Computed values

orthorhombic Ta2HfO7 [Pnna] was studied in DFT (r2SCAN), where its static dielectric constant equals 29.0. Within DFT (r2SCAN), orthorhombic LiBa3Nb2O11B2F [Amm2] is found to have a static dielectric constant of 67.9. Within r2SCAN+U, Ba6Sr4Mg2Ga2OsTa2W3O30 [Immm] is found to have a static dielectric constant of 28.4. tetragonal MoBa2O5 [I4cm] was studied in DFT (r2SCAN), where its static dielectric constant equals 16.7.